| formula | space group | functional | remark | formation energy referenced to the Pmm2 phases of Ru3Co3Cu2 and Ru3Co3Ni2 [meV atom⁻¹] |
|---|---|---|---|---|
| Ru3Co3CuNi | Pmm2 | r2SCAN meta-GGA | doubtful | 5.195 |